Computed values

With ωB97M-V/SMD//B3LYP-D4, we obtain for the first intermediate in the aqueous oxidation of the Si-Ge bond of Si(OH)2-Ge on an edge of a ten-atom cage cut from silicon and capped with H, as on a (100) face, with Si elsewhere (a cluster model of SiGe) by H2O2 (3 further explicit waters, etchant at 1 mol/L, multistep oxidation; at this point: adduct) a Wiberg bond order (WBO) of the silicon–germanium bond to the leaving group of 0.69, a partial charge on the central Si from IAO population analysis of 1.27 e and a charge of the departing Ge atom in the intrinsic atomic orbital basis of -0.26 e.

Calculations on a C atom (bonded to 3 H and Si; one of 3 alike) of intact adsorbed SiMe3Cl on hydroxylated monoclinic HfO2(-111), with 2.3 terminal OH, 2.3 bridging OH and 2.3 H2O per nm² (coverage 0.76 per nm²) with r²SCAN ΔSCF on r²SCAN+rVV10 geometries (remark: not checked against measurements) yield a ΔBE(C 1s) vs. C bonded to 3 H and 1 Si in Me3SiCl(g) of -0.42 eV, an initial-state C 1s binding energy shift vs. C bonded to 3 H and Si in gas-phase SiMe3Cl of 0.44 eV and a core-hole screening contribution to the carbon 1s shift relative to C bonded to 3 H and Si in gaseous Me3SiCl of -0.86 eV.

With hybrid DFT (HSE06), we obtain for the Ga–Ca complex (Ga_i–Ca_Ga) in beta-Ga2O3 in #12 (charge +1, spin 1/2, on the Ga site with 6 O at a mean 2.00 Å, about C1 symmetry, nucleus: Ga with 4 O at 1.82 to 2.12 Å and 1 Ga at 2.47 Å, part of the defect and with the most spin) (remark: this charge is never the stable one) a ⁶⁹Ga quadrupole coupling constant of -17.4 MHz, an EFG asymmetry parameter η of 0.53, a local spin population from Voronoi analysis of 0.283 electrons, a s contribution to the site's PAW-sphere spin magnetisation of 0.108 electrons, a N_p↑ − N_p↓ in the atom's PAW sphere of 0.100 electrons and a d contribution to the site's PAW-sphere spin magnetisation of 0.025 electrons.

Calculations on a Si atom (bonded to 2 Si at 2.35 to 2.41 Å and 1 Ge at 2.40 Å; 2.1 Å from the defect's centre; 6.2 Å into the Si0.5Ge0.5 from the interface) at a Ge vacancy (charge -1; spin moment 1 μB; 4.9 Å into the Si0.5Ge0.5 from the interface) in a stack of pseudomorphic Si0.5Ge0.5 on Si(001) with PBEsol ΔSCF on HSE06 geometries (remark: atoms' shifts narrowly missed their lab check; one small model of the interface; the frozen core made Si's shifts 12% too large in test molecules) yield an initial-state contribution to the Si 2p core-level shift relative to the mean line position inside defect-free Si0.5Ge0.5 of -0.28 eV and a final-state shift ΔE_fin(Si 2p) relative to the defect-free Si0.5Ge0.5 interior mean of -0.39 eV.

With binary-encounter-Bethe (BEB) theory on G0W0 levels//ωB97X-D3(BJ), we obtain for gaseous AsF2Cl (name: chlorodifluoroarsine) (remark: not checked against measurements) an incident electron energy at maximum ionization cross section of 87 eV.

Calculations on an O atom (bonded to 2 In and 2 Ga; 3.02 Å from the defect) at an O vacancy holding one H (charge +1; as H on metal; the missing O was bonded to 1 In and 2 Ga; nearest metals Ga at 1.7 Å, In at 2.0 Å, Ga at 2.6 Å, Ga at 3.3 Å and In at 3.4 Å) in non-crystalline In-Ga oxide of metal composition In:Ga = 1:2 with DFT (r2SCAN) (remark: not checked against measurements; a learned potential made the glass; without the cell's charged background, about 0.2 eV higher per unit of positive charge; with the core hole its sign may differ) yield an initial-state oxygen 1s core-electron binding energy minus its mean value in the film without defects of 0.01 eV and an O 1s binding energy shift in the initial-state approximation, relative to the same atom without the defect of 0.18 eV.

With ωB97M-V//ωB97X-D3(BJ), we obtain for the gas-phase dissociation ZnCl(NMe2)⁺ → ZnCl + NMe2⁺ (rearranged) (remark: not checked against measurements) a fragmentation energy at 0 K of 0.68 eV.

With r²SCAN+rVV10, we obtain for the reaction AsH2C(CH3)3(g) + Cl* → AsHC(CH3)3* + HCl(g) (exchange with a surface group; the molecule's H atom bonds to the surface group's Cl atom, and the rest of the molecule stays on the surface) at a surface Ga atom on otherwise clean GaP(001) with the 2×4 mixed-dimer reconstruction (adsorbate on an adjacent P: H, cell area: 2.36 nm²) (remark: not checked against measurements) a reactant E_ad (negative for exothermic adsorption) of -1.09 eV, a ΔE from infinitely separated reactants to infinitely separated products of 0.28 eV, a relative energy of the adsorbed product state before desorption (separated reactants = 0) of -0.14 eV and a gaseous product desorption energy of 0.42 eV.

With optB88-vdW//rev-vdW-DF2, we obtain for *CH3N(C)CH2C(CH3)O + *O → *CH3N(C)CH2C(CH2)O + *OH on Ni(111) (remark: the same calculation in rev-vdW-DF2 missed its lab check; the barrier may be too low, as DFT didn't follow the whole path) an E_a relative to separately adsorbed reactants of 0.66 eV.

With rev-vdW-DF2, we obtain for Al(CH3CH(CH2)CH3)2F(ads) on Ni2Al3(10-11) (Al termination) a ZPE change on adsorption of -0.05 eV, a total net Bader charge summed over the adsorbate atoms of -0.51 e, a Δφ on adsorption at 1.93 nm² per adsorbate of 0.05 eV and a maximum harmonic vibrational wavenumber of the adsorbate of 2992 cm⁻¹.

With r²SCAN on HSE06 geometries, we obtain for the Zn–F complex (ZnGa–FN) in wurtzite GaN in #186 (charge 0, spin 1/2, about C1 symmetry, nucleus: Zn with 3 N at 1.96 to 1.98 Å and 1 F at 2.20 Å, part of the defect, 3.43 Å from the atom with the most spin) (remark: this charge is never the stable one; the isotropic part lacks core polarization) a ⁶⁷Zn isotropic hyperfine interaction A_iso of 2.62 MHz and an axial component (A∥ − A_iso)/2 of the ⁶⁷Zn hyperfine tensor of 1.24 MHz.

With r²SCAN ΔSCF on r²SCAN+rVV10 geometries, we obtain for an N atom (bonded to 2 H and C, and to Ga of the surface) of intact adsorbed aniline on bare In0.5Ga0.5As(110) surface (at a coverage of 0.69/nm²) (remark: its lab check passed, but had no case like this; the alloy is an ordered stand-in) a N 1s core-level binding energy (CLBE, from the surface's pre-adsorption vacuum level, aligned to one measured peak) of 405.29 eV.